Simulation summary

ordered In0.5Al0.5P (space group #122), -3% (001) biaxial strain by LAK -> energy difference ΔE with respect to the unstrained lattice 16.70 meV per atom, avg. in-plane stress (+ = tension) -3.806 GPa
CsRbTeF6 (space group #143), (0001)-plane biaxial strain: +1%, cell clamped out of plane by vdW-DF3-opt1 -> energy difference ΔE with respect to the unstrained lattice 0.623 meV per atom, avg. in-plane stress (+ = tension) 0.547 GPa
AlSiCN (space group #156), (11-20)-plane biaxial strain: +3%, cell clamped out of plane by LDA -> energy difference ΔE with respect to the unstrained lattice 28.87 meV per atom, avg. in-plane stress (+ = tension) 14.52 GPa
Al4P3Sb (space group Amm2), -3.6% uniaxial strain along [100], other dimensions held by PET-OMAD-S (machine-learned potential) -> energy difference ΔE with respect to the unstrained lattice 10.74 meV per atom, axial stress under uniaxial loading (tensile positive) -4.349 GPa